Within r2SCAN-D4//ωB97X-D3(BJ), Pt(OH)F5 + H2O → Pt(OH)2F4 + HF (gas-phase protonolysis) (remark: the same calculation in ωB97M-V missed its lab check on activation energies; strong spin-orbit coupling is left out) is found to have a relative enthalpy of the triplet transition state for step 1 of 2 at 298 K (separated reactants = 0) of 81.5 kJ mol⁻¹.
the gas-phase ligand exchange Ir(CH2CHCHCH2)Cp + AlCl3 → Ir(CH2CHCHCH2)Cl + AlCpCl2 was studied in PW6B95-D3(BJ)//ωB97X-D3(BJ) (remark: not checked against measurements), where its enthalpy change at 298 K from the separated reactants to the singlet activated complex of step 1 of 2 equals 9.2 kJ mol⁻¹.
Within r2SCAN-D4//ωB97X-D3(BJ), the gas-phase ligand exchange MoO2I2 + Al(N(CH3)2)3 → MoO2(N(CH3)2)I + Al(N(CH3)2)2I (remark: not checked against measurements) is found to have an enthalpy change at 298 K from the separated reactants to the singlet activated complex of step 2 of 2 of -91.7 kJ mol⁻¹.
Within CCSD(T)//ωB97X-D3(BJ), the gas-phase oxidative addition CuCp + SiH4 → CuH(SiH3)Cp (remark: the same calculation in ωB97M-V missed its lab check on activation energies; a large T1 diagnostic; part of the path wasn't followed, so the barrier may be higher; its basis overbinds saddles with such heavy atoms, so the barrier is probably too low) is found to have a ΔH‡ at 298 K, triplet, vs. separated reactants of 209.2 kJ mol⁻¹.
the gas-phase ligand-exchange reaction ReF6 + TiCl4 → ReClF5 + TiCl3F was studied in PBE0-D3(BJ)//ωB97X-D3(BJ) (remark: not checked against measurements; strong spin-orbit coupling is left out), where its transition-state enthalpy (298 K, doublet, step 2 of 2) relative to infinitely separated reactants equals 53.6 kJ mol⁻¹.
the vapor-phase exchange reaction [Pt(acac)2] + BCl3 → [Pt(acac)Cl] + BCl2OC(CH3)(CHC(CH3)(O)) (acac: acetylacetonate) was studied in PW6B95-D3(BJ)//ωB97X-D3(BJ) (remark: not checked against measurements), where its enthalpy change at 298 K from the separated reactants to the singlet activated complex of step 1 of 2 equals 30.0 kJ mol⁻¹.
Within r2SCAN-D4//ωB97X-D3(BJ), the gas-phase insertion NiCl2 + SiF2 → Ni(SiClF2)Cl (remark: the same calculation in ωB97M-V missed its lab check on activation energies) is found to have a relative enthalpy of the triplet transition state for step 2 of 2 at 298 K (separated reactants = 0) of -115.8 kJ mol⁻¹.
the gas-phase protolysis Pt(MeCp)(CH3)2Cl + HCl → Pt(MeCp)(CH3)Cl2 + CH4 was studied in ωB97M-V//ωB97X-D3(BJ) (remark: this method missed its lab check on activation energies), where its enthalpy change at 298 K from the separated reactants to the singlet activated complex of step 2 of 2 equals 126.2 kJ mol⁻¹.
Within PBE0-D3(BJ)//ωB97X-D3(BJ), the gas-phase oxygen transfer Cu(acac) + N2O → CuO(acac) + N2 (acac: acetylacetonate) (remark: the same calculation in ωB97M-V missed its lab check on activation energies; a far lower saddle may exist) is found to have a relative enthalpy of the triplet transition state for step 2 of 2 at 298 K (separated reactants = 0) of 77.4 kJ mol⁻¹.
Within PBE0-D3(BJ)//ωB97X-D3(BJ), the gas-phase reaction of Pt(CH3)2(cod) with Si2Cl6 giving Pt(SiCl3)(CH3)(cod) and SiCl3CH3 (cod: 1,5-cyclooctadiene) (remark: not checked against measurements; part of the path wasn't followed, so the barrier may be higher) is found to have an enthalpy change at 298 K from the separated reactants to the singlet activated complex of step 2 of 2 of -27.4 kJ mol⁻¹.
Within ωB97M-V//ωB97X-D3(BJ), the gas-phase protolysis Ti(N(CH3)2)3Cp + HI → Ti(N(CH3)2)2CpI + HN(CH3)2 (remark: this method missed its lab check on activation energies) is found to have an enthalpy change at 298 K from the separated reactants to the singlet activated complex of step 2 of 2 of -96.3 kJ mol⁻¹.
RhF6 + HCOOH → Rh(HCOO)F5 + HF (gas-phase protonolysis) was studied in PBE0-D3(BJ)//ωB97X-D3(BJ) (remark: the same calculation in ωB97M-V missed its lab check on activation energies), where its enthalpy of TS 3 of 3 at 298 K relative to the separated reactants, quartet surface equals 19.6 kJ mol⁻¹.
the gas-phase ligand-exchange reaction Ti(CH3)2Cl2 + Al(CH3)3 → Ti(CH3)3Cl + Al(CH3)2Cl was studied in ωB97M-V//ωB97X-D3(BJ) (remark: not checked against measurements; a lower saddle may exist), where its enthalpy change at 298 K from the separated reactants to the singlet activated complex of step 1 of 2 equals -26.6 kJ mol⁻¹.
Within ωB97M-V//ωB97X-D3(BJ) (ωB97X-V for some structures), the gas-phase reaction Mo(N(CH3)2)4 + Si2H6 → MoH(N(CH3)2)3 + CH3N(CH3)SiH2SiH3 (remark: not checked against measurements) is found to have a relative enthalpy of the triplet transition state for step 2 of 2 at 298 K (separated reactants = 0) of 40.9 kJ mol⁻¹.
the gas-phase ligand-exchange reaction HfI4 + BCl3 → HfClI3 + BCl2I was studied in PBE0-D3(BJ)//ωB97X-D3(BJ) (remark: not checked against measurements), where its enthalpy change at 298 K from the separated reactants to the singlet activated complex of step 1 of 2 equals 9.1 kJ mol⁻¹.
the gas-phase ligand exchange Pt(MeCp)(CH3)3 + Al(C2H5)3 → Pt(C2H5)(MeCp)(CH3)2 + Al(C2H5)2(CH3) was studied in PBE0-D3(BJ)//ωB97X-D3(BJ) (remark: not checked against measurements; a lower saddle may exist), where its enthalpy change at 298 K from the separated reactants to the singlet activated complex of step 2 of 2 equals 57.7 kJ mol⁻¹.
the gas-phase oxidative addition Ru(CO)3 + GeH4 → RuH(GeH3)(CO)3 was studied in PW6B95-D3(BJ)//ωB97X-D3(BJ) (remark: the same calculation in ωB97M-V missed its lab check on activation energies), where its enthalpy change at 298 K from the separated reactants to the singlet activated complex of step 2 of 2 equals -114.7 kJ mol⁻¹.
Within CCSD(T)//ωB97X-D3(BJ), the gas-phase insertion CuI + SiCl2 → Cu(SiCl2I) (remark: the same calculation in ωB97M-V missed its lab check on activation energies; its basis overbinds saddles with such heavy atoms, so the barrier is probably too low) is found to have an enthalpy change at 298 K from the separated reactants to the singlet activated complex of step 2 of 2 of -103.0 kJ mol⁻¹.
Within PBE0-D3(BJ)//ωB97X-D3(BJ), the gas-phase protolysis Ti(NH2)CpCl2 + NH3 → Ti(NH2)2CpCl + HCl (remark: the same calculation in ωB97M-V missed its lab check on activation energies) is found to have an enthalpy change at 298 K from the separated reactants to the singlet activated complex of step 1 of 2 of 46.4 kJ mol⁻¹.
the gas-phase ligand exchange Ru(Me-amd)2(CO)2 + BCl3 → Ru(Me-amd)Cl(CO)2 + BCl2N(C(CH3)(NCH3))(CH3) (Me-amd: N,N'-dimethylacetamidinate) was studied in PBE0-D3(BJ)//ωB97X-D3(BJ) (remark: not checked against measurements), where its enthalpy change at 298 K from the separated reactants to the singlet activated complex of step 2 of 2 equals -25.3 kJ mol⁻¹.
the gas-phase ligand-exchange reaction RhCl3 + GeH4 → RhHCl2 + GeH3Cl was studied in r2SCAN-D4//ωB97X-D3(BJ) (remark: not checked against measurements; a ground state's spin is unsure; a lower saddle may exist), where its enthalpy change at 298 K from the separated reactants to the singlet activated complex of step 2 of 2 equals -86.9 kJ mol⁻¹.
the gas-phase ligand exchange Rh(C2H4)2(acac) + GeH4 → RhH(C2H4)2 + GeH3OC(CH3)(CHC(CH3)(O)) (acac: acetylacetonate) was studied in ωB97M-V//ωB97X-D3(BJ) (remark: not checked against measurements; a far lower saddle may exist), where its enthalpy change at 298 K from the separated reactants to the singlet activated complex of step 2 of 2 equals 127.3 kJ mol⁻¹.
Within PW6B95-D3(BJ)//ωB97X-D3(BJ), Ta(OH)3Br2 + H2O → Ta(OH)4Br + HBr (gas-phase protonolysis) (remark: the same calculation in ωB97M-V missed its lab check on activation energies) is found to have an enthalpy change at 298 K from the separated reactants to the singlet activated complex of step 2 of 2 of -12.6 kJ mol⁻¹.
Within PW6B95-D3(BJ)//ωB97X-D3(BJ), the gas-phase insertion Ta(CH3)3Cl2 + GeH2 → Ta(GeH2CH3)(CH3)2Cl2 (remark: the same calculation in ωB97M-V missed its lab check on activation energies; part of the path wasn't followed, so the barrier may be higher) is found to have a Δ‡H at 298 K referenced to the separated reactants (singlet reaction path) of -20.8 kJ mol⁻¹.
Within r2SCAN-D4//ωB97X-D3(BJ) (ωB97X-V for some structures), the vapor-phase oxidative addition (OA) step Ru(C6H6) + CH4 → RuH(C6H6)(CH3) (remark: the same calculation in ωB97M-V missed its lab check on activation energies; spin-contaminated; a lower saddle may exist; a far lower saddle may exist) is found to have an enthalpy change at 298 K from the separated reactants to the singlet activated complex of step 2 of 2 of 0.3 kJ mol⁻¹.
the gas-phase ligand-exchange reaction TiBr4 + TiCl4 → TiBr3Cl + TiBrCl3 was studied in ωB97M-V//ωB97X-D3(BJ) (remark: not checked against measurements), where its enthalpy change at 298 K from the separated reactants to the singlet activated complex of step 2 of 2 equals 14.0 kJ mol⁻¹.
the gas-phase protolysis Sc(acac)3 + HI → Sc(acac)2I + Hacac (Hacac: acetylacetone (enol), acac: acetylacetonate) was studied in r2SCAN-D4//ωB97X-D3(BJ) (remark: the same calculation in ωB97M-V missed its lab check on activation energies), where its enthalpy change at 298 K from the separated reactants to the singlet activated complex of step 2 of 2 equals -5.1 kJ mol⁻¹.
the gas-phase protolysis Pt(MeCp)(CH3)2I + HI → Pt(MeCp)(CH3)I2 + CH4 was studied in PBE0-D3(BJ)//ωB97X-D3(BJ) (remark: the same calculation in ωB97M-V missed its lab check on activation energies), where its enthalpy change at 298 K from the separated reactants to the singlet activated complex of step 2 of 2 equals 91.9 kJ mol⁻¹.
the gas-phase ligand-exchange reaction W(CH3)3F3 + Al(CH3)3 → W(CH3)4F2 + Al(CH3)2F was studied in ωB97M-V//ωB97X-D3(BJ) (remark: not checked against measurements), where its enthalpy change at 298 K from the separated reactants to the singlet activated complex of step 1 of 2 equals -49.4 kJ mol⁻¹.
Within PW6B95-D3(BJ)//ωB97X-D3(BJ), the gas-phase ligand-exchange reaction WO2Cl2 + BBr3 → WO2BrCl + BBr2Cl (remark: not checked against measurements) is found to have an enthalpy change at 298 K from the separated reactants to the singlet activated complex of step 1 of 2 of 29.7 kJ mol⁻¹.
the gas-phase protolysis Pt(CH3)2CpCl + HCl → Pt(CH3)CpCl2 + CH4 was studied in PBE0-D3(BJ)//ωB97X-D3(BJ) (remark: the same calculation in ωB97M-V missed its lab check on activation energies), where its enthalpy change at 298 K from the separated reactants to the singlet activated complex of step 1 of 2 equals 119.6 kJ mol⁻¹.
Within PBE0-D3(BJ)//ωB97X-D3(BJ), the gas-phase ligand exchange MoCp2Cl2 + AlCl3 → MoCpCl3 + AlCpCl2 (remark: not checked against measurements; spin-contaminated) is found to have an enthalpy change at 298 K from the separated reactants to the singlet activated complex of step 2 of 2 of 63.4 kJ mol⁻¹.